{"formula": "the reaction CF3C(O)CC(CF)O* → CF3C(O)CCO* + CF* on Rh(100)", "xc": "optB88-vdW//rev-vdW-DF2", "remark": "not checked against measurements", "ΔrE for separately adsorbed species [eV]": -0.39}
{"formula": "the reaction CH3C(O)O* + O* → CH2C(O)O* + OH* on Pt(111)", "xc": "rev-vdW-DF2", "remark": "not checked against measurements", "ΔrE for separately adsorbed species [eV]": 0.63}
{"formula": "a-Zr2Al2O7", "case": "reaction Al-O + H2 → Al-H + H-O of one molecule with one Al-O bond, lowest found in a search over such bonds", "xc": "PBE0-D3(BJ) on r2SCAN+rVV10 geometries", "remark": "the same calculation in r2SCAN+rVV10 missed its lab check on reaction energies; a learned potential made the glass; the search is unsure in glasses with a metal", "ΔE_rxn (vs. free molecule + empty glass, negative = favourable) [eV]": 0.55}
{"formula": "borophosphosilicate glass with three B and two P to 14 Si (modelled as Si28B6P4O75)", "case": "reaction P-O + HBr → P-Br + H-O of one molecule with one P-O bond, lowest found in a search over such bonds", "xc": "r2SCAN on r2SCAN+rVV10 geometries", "remark": "the same calculation in r2SCAN+rVV10 missed its lab check on reaction energies; the glass is a bond-switching model", "ΔE_rxn (vs. free molecule + empty glass, negative = favourable) [eV]": 0.23}
{"formula": "Ge(110), with one F on each top Ge atom", "case": "etch step (*Ge)(*GeF)2GeF + F(g) → (*Ge)(*GeF)GeF2 + *GeF• (F• breaking the Ge-Ge chain bond), 1.36 nm² cell", "xc": "r2SCAN+rVV10", "remark": "not checked against measurements", "energy of the product relative to the separated reactants [eV]": -2.66}
{"formula": "CH2N* → CH2* + N* step on a θ-CuAl2(101) slab with mixed Al/Cu termination", "xc": "rev-vdW-DF2", "remark": "not checked against measurements; the surface itself rearranges", "ΔrE for separately adsorbed species [eV]": -0.40}
{"formula": "Hf(NH2)F2* → Hf(HF)(NH)F* on Hf/N-terminated HfN(100)", "xc": "rev-vdW-DF2", "remark": "this method puts whole depositions too far uphill", "ΔrE for separately adsorbed species [eV]": 2.04}
{"formula": "hydroxyl-terminated α-Al2O3(0001), 15.3 bridging OH per nm²", "case": "reaction O-H* + O-SiCl3* → (O)2SiCl2* + HCl (later ligand exchange; following O-H* + SiCl4 → O-SiCl3* + HCl; the grafted Si is bonded to one O of the surface), 1.37 nm² cell", "xc": "HSE06-D3(BJ)//r2SCAN+rVV10", "remark": "not checked against measurements", "reaction energy including product desorption, at the best site found [eV]": 0.50}
{"formula": "decomposition of adsorbed Al(C2H5)3F to adsorbed Al(C2H5)2F and adsorbed C2H5 on Al/Ru-terminated RuAl(110)", "xc": "optB88-vdW//rev-vdW-DF2", "remark": "this method puts whole depositions too far uphill; a bond is so stretched that an adsorbate may be little more than its pieces", "ΔrE for separately adsorbed species [eV]": -0.56}
{"formula": "dissociation of adsorbed N2H4 into 2 adsorbed NH2 on Ir(111) with 2.9 preadsorbed CH2CHCH2 per nm²", "case": "1.03 nm² cell", "xc": "r2SCAN+rVV10//rev-vdW-DF2", "remark": "not checked against measurements", "ΔrE for separately adsorbed species [eV]": -1.43}
{"formula": "clean rutile SnO2(110) surface", "case": "etch step *OH + *OH → *O + H2O(g) (H2O forming from OH and a neighbouring OH; once the site has reacted with 2 HCl), 1.29 nm² cell", "xc": "HSE06-D3(BJ)//r2SCAN+rVV10", "remark": "not checked against measurements; other bonds change too; sensitive to the slab's thickness; the initial surface may have a lower form", "reaction energy (to the separated products, at the best site found) [eV]": 2.38}
{"formula": "amorphous Si2N2O terminated with 1.7 NH2, 3.4 OH and 3.4 NH groups per nm²", "case": "etch step (*N)(*O)2Si(NH2) + HF(g) + H2O(g) → (*N)(*O)SiF(NH2) + *OH + H2O(g) (HF breaking the Si-O back bond, with H2O as the proton's relay), at the Si that starts bonded to O at 1.63, O at 1.64, N at 1.71 and N at 1.72 Å, whose 1.63 Å bond breaks, 1.18 nm² cell", "xc": "rev-vdW-DF2//r2SCAN+rVV10", "remark": "not checked against measurements; its edge-sharing tetrahedra may be unusually reactive; one patch of a glass that a learned potential made; one site of one small amorphous model; the surface is metastable, as it has a lower form", "overall reaction energy (isolated reactants to isolated products) [eV]": -0.23, "adsorbed product complex energy with respect to the isolated reactants [eV]": -1.15}
{"formula": "dissociation of adsorbed SiH3CH2CHCH2 into adsorbed SiH2CH2CHCH2 and H on the Co/Si-terminated CoSi2(110) surface", "xc": "RPBE//rev-vdW-DF2", "remark": "not checked against measurements", "ΔrE for separately adsorbed species [eV]": -0.47}
{"formula": "amorphous SiO2 with 4.1 OH per nm²", "case": "etch step (*O)2SiF2 + HF(g) + NH3(g) → (*O)SiF3 + *OH + NH3(g) (HF breaking the Si-O back bond, with NH3 as the proton's relay; once the site has reacted with 1 HF), at a site where one Si atom starts bonded to F at 1.57, F at 1.57, O at 1.61, O at 1.61 Å, 1.45 nm² cell", "xc": "rev-vdW-DF2//r2SCAN+rVV10", "remark": "not checked against measurements; one patch of a glass that a learned potential made; one site of one small amorphous model; the surface is metastable, as it has a lower form", "overall reaction energy, separated reactants to separated products [eV]": -0.32, "E_rxn at the best site found, isolated reactants to isolated products [eV]": -0.58, "final-state energy before desorption, relative to the separated reactants [eV]": -1.04}
{"formula": "H/4H-SiC(0001) at a coverage of one H on every surface Si site", "case": "etch step (*C)SiF3 + HF(g) → *CH + SiF4(g) (HF breaking the last Si-C back bond; once the site has reacted with 2 HF), 0.98 nm² cell", "xc": "RPBE//r2SCAN+rVV10", "remark": "not checked against measurements; may include the relief of strain in an etched pit; on the hexagonally stacked one of this polytype's two terraces; other bonds change too", "overall reaction energy (isolated reactants to isolated products) [eV]": -3.70, "adsorbed product complex energy with respect to the isolated reactants [eV]": -3.58, "E_des of the gaseous product [eV]": -0.13}
{"formula": "fluorinated (10-10)-oriented wurtzite ZnO, fluorine areal density 11.9×10¹⁴ cm⁻²", "case": "ligand transfer F* + SiF3Cl → Cl* + SiF4, which hands Cl to a top Zn atom (originally bonded to 4 F and 1 O), 1.34 nm² cell", "xc": "ωB97M-V//r2SCAN+rVV10", "remark": "not checked against measurements; other bonds change too; the surface is metastable, as it has a lower form", "final-state energy before desorption, relative to the separated reactants [eV]": -0.95}